DFT results

formula, symmetry, theory, shear modulus [GPa], Young's modulus [GPa], Poisson ratio, density [g/cm³], hydrostatic bulk modulus [GPa], universal anisotropy index
tetragonal MgScCa, P4/nmm, DFT (r2SCAN), 23.1, 55.9, 0.21, 2.06, 31.9, 0.54